Calculated properties

Zr_Hf at the head-to-tail 90° (011) DW in o-HfO₂ (Pca21), twin operation: (a,c,b) (b↔c), charge: 0, defect coordinates (nonpolar parent cell): (0, 0, 0), wall area/defect: 74 Å² by r²SCAN+rVV10 => distance from Zr to its nearest bonded neighbor at the lowest-energy domain-wall site 2.04 Å, net Bader charge of Zr at its preferred position at the wall 2.69 e, shortest bond distance around Zr in the more stable domain 2.03 Å, QTAIM (Bader) net charge of Zr in its favored domain 2.69 e